Computed values

NiCu₃ in Pm-3m, #221 / r²SCAN / elastic constant (C11): 216 GPa / elastic constant (C12): 161 GPa / elastic constant (C44): 95.8 GPa
Sc₂HfRh₃Ge₃ in Amm2, #38 / r²SCAN / shear modulus: 77.9 GPa / Young's modulus: 202 GPa / Poisson ratio: 0.30 / density: 8.97 g/cm³ / hydrostatic bulk modulus: 167 GPa / universal anisotropy index: 0.11
Cs2UI4Cl2 in C2/m / r2SCAN+U / energy of formation: -1.7 eV per atom
Y₂Cu₃AuGa₄ in P-4m2, #115 / r²SCAN / volume: 17 Å³ per atom
C17H13ClN4O in P-1 / r2SCAN+rVV10 shifted to the HSE06 gap / refractive index at 589 nm (at 48° from b): 1.54 / refractive index at 589 nm (at 39° from c): 2.07 / refractive index at 589 nm (at 42° from b): 2.65
Ca₄VF₁₀ in C2/m, #12 / r2SCAN+U / energy above hull: 50 meV/atom / density: 3.41 g/cm³
Ba3Zn9In2 in Immm / r²SCAN / interband ε2 (3 eV): 10 / interband ε2 (5 eV): 3.6
Ga₂CrSbO₈ in Cmmm, #65 / r2SCAN+U / Neel temperature: 15 K / mean field temperature: 22 K / Curie Weiss temperature: 14 K / magnon bandwidth: 20 meV / fastest magnon speed: 2.3 km/s / slowest magnon speed: 1.8 km/s
Zr₅CBi₃ in P6₃/mcm, #193 / r²SCAN / calculated band gap with spin-orbit coupling: 0.00 eV
LiCoN in Pnma, #62 / HSE06 / calculated least direct gap: 1.23 eV
Hf₅FeSb₂ in I4/mcm, #140 / r²SCAN / field gradient Vzz (Fe): 2.56 ×10²¹ V/m² / field gradient's asymmetry (Fe): 0.00 / field gradient Vzz (Sb): 14.2 ×10²¹ V/m² / field gradient's asymmetry (Sb): 0.81 / quadrupole coupling size (Sb): 186 MHz / highest NQR line (Sb): 50.7 MHz
C₁₆H₁₂Cd₃N₂O₁₆ in P-1, #2 / r2SCAN+rVV10 / electrons per atom (filled shells, C 2p): 2.4 / band centre from the valence band top (filled shells, C 2p): -5.26 eV / electrons per atom (filled shells, O 2p): 4.8 / band centre from the valence band top (filled shells, O 2p): -3.05 eV
Sr₂ZnAs₂ in Cmc2₁, #36 / r2SCAN+rVV10 shifted to the HSE06 gap / calculated onset above band gap: 0.22 eV / onset of direct absorption at 10 per μm: 2.43 eV / direct absorption at 589 nm: 5.8 per μm / efficiency of an ideal solar cell 0.5 μm thick by direct absorption: 27.0 %
Sc₃RhGa₃Si₂ in P-62m, #189 / r²SCAN / interband ε2 (0.5 eV): 34 / interband ε2 (0.75 eV): 13 / interband ε2 (1 eV): 21 / interband ε2 (1.25 eV): 20 / interband ε2 (1.5 eV): 20 / interband ε2 (2 eV): 21
Al₂SnO₅ in Cmcm, #63 / HSE06 / calculated band gap: 5.1 eV
TlIn3Br4 in Cmmm / r2SCAN+rVV10 / mean Bader basin volume (Tl): 32.6 Å³ / mean Bader basin volume (In): 31.5 Å³ / mean Bader basin volume (Br): 38.9 Å³